Computed values

compound & system & method & least positive Hirshfeld charge on one Zn atom [e] & most positive Hirshfeld charge on one Zn atom [e] & least positive Hirshfeld charge on one Cl atom [e] & most positive Hirshfeld charge on one Cl atom [e] & lowest Hirshfeld spin population on one Zn atom & highest Hirshfeld spin population on one Zn atom \\
\hline
gaseous [(ZnCl2)2]⁺ & doublet, cation of: zinc dichloride dimer & ωB97X-D3(BJ) & 0.53 & 0.57 & -0.24 & 0.34 & 0.00 & 0.02 \\